Simulation summary

Within DFT (r2SCAN), MnAlCr$_{4}$S$_{8}$ [F$\bar{4}$3m, #216] is found to have a square root of the per-axis mean-square displacement (MSD) of Mn at 298 K of 0.089 Å, a square root of the per-axis mean-square displacement (MSD) of Al at 298 K of 0.082 Å, a square root of the per-axis mean-square displacement (MSD) of Cr at 298 K of 0.079 Å and a square root of the per-axis mean-square displacement (MSD) of S at 298 K of 0.083 Å.